Computed values

Q: What does PBEsol give for a (10-10) thin film of magnesia (MgO) (thickness of about 14 Å, with substitution of the outermost Mg by Cd)?
A: The ionization potential is 5.5 eV.

Q: What does PBEsol give for a (100) slab of t-zirconium dioxide (7.2 Å thick)?
A: The conduction band minimum below the vacuum level is 2.4 eV.
When ZrO2 (phase not stated) is measured, the electron affinity is 2.07 eV.

Task: estimate the EAM (force field) result for Ag (Fm-3m).
Answer: Voigt–Reuss–Hill shear modulus 29.86 GPa, Young's modulus (Voigt–Reuss–Hill average) 81.77 GPa, elastic stiffness c11 124.8 GPa, elastic stiffness c12 93.82 GPa, elastic stiffness c44 46.27 GPa and Poisson's ratio (Voigt–Reuss–Hill average) 0.369
When Ag (Fm-3m) is measured, the shear modulus is 30.3 GPa (293 K, isotropic aggregate), the Young's modulus is 79 GPa (polycrystal, 291 K, worked, static or longitudinal vibrations), the C11 is 124 GPa (A1, single crystal, 298 K, adiabatic), the C12 is 93 GPa (cubic, single crystal, 298 K, adiabatic), the C44 is 45.5 GPa (fcc, single crystal) and the Poisson's ratio is 0.37 (fcc).

Task: estimate the PBE result for a (010) slab of yttrium sesquichloride (Y2Cl3) (#12) (7.7 Å thick).
Answer: average distance from each atom to its closest neighbor 2.676 Å, film thickness measured between the outermost atomic centers 6.309 Å and shortest interatomic distance d_min 2.579 Å